HSE06 predicts that a Si dangling bond (backed by three C) with added O near the interface of nitrided SiO2 on the polar faces of 4H-SiC (0.7 Å deep on the 4H-SiC side of interface 1, nitrided SiO₂/Si-face 4H-SiC(0001)) (remark: one site in one model; one charge is only metastable; a lower structure may be missing; the passivant also bonds to other atoms; a nearby site is lower; a lower state of another sort isn't counted; this method missed its lab check) has a position of the +1/0 charge transition level relative to the valence-band maximum of 4H-SiC of -0.07 eV and a position of the +1/-1 charge transition level relative to the valence-band maximum of 4H-SiC of -0.19 eV.
HSE06 predicts that a C dangling bond (backed by three Si) with added OH near the interface of Al2O3 on 4H-SiC(0001) (depth 1.1 Å in the 4H-SiC, Al₂O₃ on C-face (000-1), interface 2) (remark: one site in one model; a lower structure may be missing; the passivant also bonds to other atoms; the passivant doesn't stay bonded at the defect; the defect moves or rebonds away from this site; its depth differs with its charge; this method missed its lab check) has a position of the +1/0 charge transition level relative to the valence-band maximum of 4H-SiC of 0.11 eV.